First-principles data

We ran r²SCAN+SOC on TaSn2 (space group I4/mcm) and found that its density of states N(E) averaged over approximately EF ± 0.2 eV is 0.532 states/eV per atom.
When As substituting for Pd in PdNiGe (space group P4/nmm) (1 in 8) is calculated with r2SCAN, the substitutional energy is 2.5 eV.
When the (010) surface of Mg2Cd3Se2Te3 (space group Cm) (8.9 Å film) is calculated with PET-MAD-S 1.6 (machine-learned potential), the surface formation energy is 0.4 J m-2.
When RbLiZnO2 (space group C2/m, no. 12) is calculated with r²SCAN+D3(BJ), the cell volume per atom is 13 A^3/atom.
When W(Mo) in Zr2MoCu (space group Fm-3m, no. 225) (site fraction 1/8) is calculated with AM05, the density of states N(E) averaged over approximately EF ± 0.4 eV is 0.736 states/eV per atom.
We ran LDA on a (001)-oriented film of Mg2Zr2Zn (slab thickness of about 10 Å, surface indexed in the ordered cell) and found that its density of states N(E) averaged over approximately EF ± 0.2 eV is 0.761 states/eV per atom.
When the (100) surface of Ta5Pd (space group Cmmm) (4.6 Å film) is calculated with PBEsol, the vacuum work function is 4.6 eV.
When the MgLa2Co2(010) surface (space group Immm, no. 71) (11.4 Å thick film) is calculated with LDA, the vacuum work function is 3.5 eV.